DFT results

With DFT-r2SCAN, we obtain for a Si dangling bond (backed by three Si, a centre of the Pb family) with added H near the interface of SiO2 on Si(001) (model 3) (0.9 Å into the Si from interface 1) (remark: one site in one model; shallow levels aren't counted; a lower structure may be missing) a charge state stable for all Fermi levels in the Si band gap of 0.00 e.